Calculations on the reaction 1/2 S2(g) → S(surface) on S/NiAl(110) with 13.0 S atoms nm⁻² adsorbed on the originally clean surface (in-plane supercell area: 0.92 nm2) with rev-vdW-DF2//r2SCAN+rVV10 (remark: r2SCAN+rVV10 missed its lab check; a rebuilt layer, which a real surface needn't reach) yield an average reaction energy from zero to this coverage of -1.89 eV and a mean ΔE_rxn from 8.7 nm⁻² up to this coverage of -1.45 eV.